Computed values

At the HSE06 hybrid DFT level, the Be–N complex (BeSi–NC) in 4H-SiC (4H polytype, charge 0, spin 1/2, on the hexagonal site of C and the hexagonal site of Si, about Cs symmetry, nucleus: C with 4 Si at 1.89 to 1.91 Å, 2.98 Å from the atom with the most spin, mean of 2 alike) shows a principal ¹³C hyperfine value (smallest in size) of 4.81 MHz, a principal ¹³C hyperfine value (middle in size) of 5.04 MHz, a principal ¹³C hyperfine value (largest in size) of 23.8 MHz and a core-polarization part of the isotropic ¹³C hyperfine coupling of -6.90 MHz.

At the optB86b-vdW on r2SCAN geometries level, Hf on Si's site in CoSi2 (Fm-3m) (rich limits set by the pure elements or spontaneous vacancies, ignoring other compounds) (remark: not checked against measurements) shows a solution energy (Co-rich, Hf from bulk Hf) of -0.16 eV and a solution energy (Si-rich, Hf from bulk Hf) of 0.51 eV.

At the HSE06 hybrid DFT level, the Si–vacancy complex (SiGe–VGe) in rutile GeO$_2$ (charge -3, spin 1/2, about C1 symmetry, nucleus: O with 1 Si at 1.80 Å and 2 Ge at 1.90 to 1.96 Å, 2.32 Å from the atom with the most spin) shows an isotropic ¹⁷O hyperfine coupling a of -29.0 MHz, an axial ¹⁷O hyperfine coupling b (A∥ = a + 2b) of -20.9 MHz, a quadrupole coupling eQVzz/h of ¹⁷O of 5.98 MHz, a field-gradient asymmetry η of 0.05, a net spin on the atom (in its Voronoi cell) of 0.114 electrons and a net s spin on the atom (in its PAW sphere) of 0.004 electrons.

At the RPBE level, diffusion of the pair of substitutional Sn and a vacancy on Si sites along the (112)[1-10] symmetric tilt grain boundary in C11b MoSi2 (remark: not checked against measurements) shows a segregation energy from the same defect in bulk MoSi2 (negative if bound) of -3.00 eV.

At the PBE0-D3(BJ) on r2SCAN+rVV10 geometries level, the reaction Si-N + HCl → Si-Cl + H-N of one molecule with one Si-N bond in amorphous Si2N2O (at one 1.73 Å bond picked for a low transition state, with the attacked Si bonded to 1 O and 3 N, and the leaving N to 3 Si at angles of 93° and 156° to the bond) (remark: not checked against measurements; a learned potential made the glass) shows an energy of the molecule beside the bond before it reacts (relative to the free gas and the empty glass) of 0.19 eV.

At the HSE06 hybrid DFT level, N-for-Si substitution near the SiO$_2$/Si(001) interface (1.5 Å into the Si from interface 2, at a site bonded to 2 O + 2 Si) (remark: one site in one model; one charge is only metastable; a nearby site is lower; a lower state of another sort isn't counted; includes a wider rearrangement of the stack; its rebonding leaves an atom further out short of a bond; this method missed its lab check; includes rebonding) shows a vertical level above valence band of Si (charge -2 to -1) of 0.62 eV, a relaxation energy after the vertical transition (charge -2 to -1) of 3.46 eV and a mass-weighted displacement ΔQ between the charge states (-1/-2) of 13.8 amu^½ Å.

According to r2SCAN on r2SCAN+rVV10 geometries, an O atom (bonded to C and Si, and to Mo of the surface; one of 3 alike) of intact adsorbed Si(nPr)(OMe)3 on bare Mo(110) (coverage 0.65 per nm²) (remark: at best metastable, as a reacted form is lower) has a Bader charge of O (ground state) of -1.42 e, a Bader charge of O (with the core hole, counting its charge) of -0.86 e, an adsorbate's gain of Bader electrons with the core hole (which overstates the charge transfer) of 0.44 and a range of the initial-state O 1s shifts over the like atoms (highest less lowest) of 0.13 eV.

At the RPBE//rev-vdW-DF2 level, extra H atom on NiAl(110) (Al/Ni termination) at a pre-existing H coverage of 11.0 nm⁻² (1.64 nm² cell) (remark: the same calculation in rev-vdW-DF2 missed its lab check on clean surfaces; the clean surface's cell may differ in width) shows a change in adsorption energy from the clean surface (positive if weaker) of 0.28 eV.